DFT results

* CH<sub>2</sub>OH on Ir(111) with 2.5 Me-amd nm⁻² preadsorbed, 1.61 nm² cell, Me-amd: N,N'-dimethylacetamidinate: r2SCAN+rVV10//rev-vdW-DF2 (remark: the same calculation in rev-vdW-DF2 missed its lab check on clean surfaces; the clean surface's cell may differ in width) change in adsorption energy from the clean surface (positive if weaker) 0.20 eV
* Mo(PhEt)2 adsorbed on Mo(110) precovered with 0.6 PhEt per nm², 1.75 nm² cell, PhEt: ethylbenzene: rev-vdW-DF2 (remark: this method missed its lab check on clean surfaces) change in adsorption energy from the clean surface (positive if weaker) 0.11 eV
* N<sub>2</sub>H<sub>4</sub> on acac-precovered Ru(10-15) (1.8 acac/nm²), 1.69 nm² cell, acac: acetylacetonate: optB88-vdW//rev-vdW-DF2 (remark: the same calculation in rev-vdW-DF2 missed its lab check on clean surfaces; the clean surface's cell may differ in width) change in adsorption energy from the clean surface (positive if weaker) -0.45 eV